crystal; space group; case; theory; remark; result
B6C; R-3m; -; DFT-LDA; doubtful: the average over energy may be far from the value at the Fermi level itself, and can even change the other way; DOS within ~0.4 eV of E_F 0.157 states/eV per atom
Nb5W4; I4/mmm; (110) facet, d_slab = 13.7 Å; r²SCAN+SOC; -; WF 4.63 eV
Ta2NbCN2; P3m1; N-site B (BN) (next to 6 Ta), substitution level 1/8; r²SCAN+rVV10; doubtful: it includes the strain energy of another functional's geometry; ΔE_sub 3.85 eV
GaTe; R-3m; -; r²SCAN+D3(BJ); -; "G_VRH 17.02 GPa; isotropic Young's modulus in the Voigt–Reuss–Hill (VRH) scheme 41.76 GPa; C11 77.52 GPa; C12 20.08 GPa; C13 8.46 GPa; C33 29.39 GPa"